We ran PBEsol on IrPdSi4 [R-3m, #166] (at 2 GPa) and found that its density of states within about 0.2 eV of the Fermi energy is 0.206 states/eV per atom.

We ran LDA+U on LaCoO2Te [Pmm2] (remark: doubtful: the average over energy may be far from the value at the Fermi level itself, and can even change the other way) and found that its density of states within about 0.2 eV of the Fermi energy is 0.444 states/eV per atom.